Calculated properties

## cubic indium oxide, In-site K (KIn), on the 8a site with 6 O neighbours at a mean 2.18 Å
hybrid DFT (HSE06) results
remark: the host's gap may be too narrow
(+1/-2) transition level above the valence band: 1.20 eV
(+1/-2) transition level below the conduction band: 1.40 eV